Compound  Symmetry  Theory  Unit-cell edge length a [Å]  Lattice parameter c [Å]  Crystal density [g/cm³]  Mean NN distance [Å]
Sr5Bi2OSe  P4/mmm  DFT-HSE06  4.931  11.90  5.458  2.966